Computed values

trigonal WCrInScO8 in P3m1, no. 156 by DFT-r2SCAN -> photon energy at which the absorption coefficient reaches 10 μm⁻¹ 1.913 eV, reflectance R at λ = 589 nm 24.90 %, real refractive index (589 nm) 2.328, k at 589 nm 1.151, real refractive index (193 nm) 2.161, k at 193 nm 1.299
triclinic ordered KAlSe0.5S1.5 in P1, no. 1 by DFT-HSE06 -> photon energy at which the absorption coefficient reaches 10 μm⁻¹ 5.345 eV, reflectance R at λ = 589 nm 10.08 %, real refractive index (589 nm) 1.930, k at 589 nm 0.000, real refractive index (193 nm) 2.733, k at 193 nm 0.849
monoclinic PdSiSe3 in C2/m, no. 12 by r²SCAN+rVV10 -> photon energy at which the absorption coefficient reaches 10 μm⁻¹ 1.796 eV, reflectance R at λ = 589 nm 33.50 %, real refractive index (589 nm) 3.586, k at 589 nm 0.734, real refractive index (193 nm) 1.977, k at 193 nm 1.658
wurtz-stannite CdAg2SiS4 by DFT-HSE06 -> photon energy at which the absorption coefficient reaches 10 μm⁻¹ 3.921 eV, reflectance R at λ = 589 nm 17.75 %, real refractive index (589 nm) 2.456, k at 589 nm 0.000, real refractive index (193 nm) 2.438, k at 193 nm 1.402
orthorhombic ordered CaPb2TeSe1.5S0.5 in Pmmm, no. 47 by DFT-HSE06 -> photon energy at which the absorption coefficient reaches 10 μm⁻¹ 2.058 eV, reflectance R at λ = 589 nm 38.20 %, real refractive index (589 nm) 4.164, k at 589 nm 0.535, real refractive index (193 nm) 1.371, k at 193 nm 2.081
triclinic TiTeSe4O12 in P-1, no. 2 by DFT-HSE06 -> photon energy at which the absorption coefficient reaches 10 μm⁻¹ 4.198 eV, reflectance R at λ = 589 nm 13.49 %, real refractive index (589 nm) 2.161, k at 589 nm 0.000, real refractive index (193 nm) 2.106, k at 193 nm 0.866
ZnCd4Se5 in I-4 by AK13 -> photon energy at which the absorption coefficient reaches 10 μm⁻¹ 3.252 eV, reflectance R at λ = 589 nm 19.76 %, real refractive index (589 nm) 2.599, k at 589 nm 0.049, real refractive index (193 nm) 2.165, k at 193 nm 1.044
monoclinic IrP2 in P21/c, no. 14 by LC-ωPBE -> photon energy at which the absorption coefficient reaches 10 μm⁻¹ 6.809 eV, reflectance R at λ = 589 nm 22.85 %, real refractive index (589 nm) 2.832, k at 589 nm 0.000, real refractive index (193 nm) 3.701, k at 193 nm 0.000
FrLi3S2 in P-3m1 by rSCAN -> photon energy at which the absorption coefficient reaches 10 μm⁻¹ 3.840 eV, reflectance R at λ = 589 nm 8.859 %, real refractive index (589 nm) 1.848, k at 589 nm 0.000, real refractive index (193 nm) 1.661, k at 193 nm 0.440
InGaS3 in Cmc21 by HSE06+D3(BJ) -> photon energy at which the absorption coefficient reaches 10 μm⁻¹ 3.720 eV, reflectance R at λ = 589 nm 19.53 %, real refractive index (589 nm) 2.583, k at 589 nm 0.000, real refractive index (193 nm) 2.864, k at 193 nm 1.591
orthorhombic ZnCu2SiSe4 in Fmm2, no. 42 by HSE03 -> photon energy at which the absorption coefficient reaches 10 μm⁻¹ 2.467 eV, reflectance R at λ = 589 nm 28.08 %, real refractive index (589 nm) 3.214, k at 589 nm 0.342, real refractive index (193 nm) 2.438, k at 193 nm 1.888
monoclinic Pd3Ti2ZrGeSi2 in Cm, no. 8 by optPBE-vdW -> photon energy at which the absorption coefficient reaches 10 μm⁻¹ 1.457 eV, reflectance R at λ = 589 nm 60.01 %, real refractive index (589 nm) 4.893, k at 589 nm 3.771, real refractive index (193 nm) 1.210, k at 193 nm 2.586